## an interstitial O2 molecule in amorphous In-Zn oxide (In:Zn = 1:2), Fermi level at the conduction band minimum, against O2 gas
HSE06 (relaxed in HSE06) results
remark: a learned potential made the glass; not checked against measurements, and a related check on crystals missed; without dispersion
standard deviation over sites beside voids of the formation energy (charge 0): 0.50 eV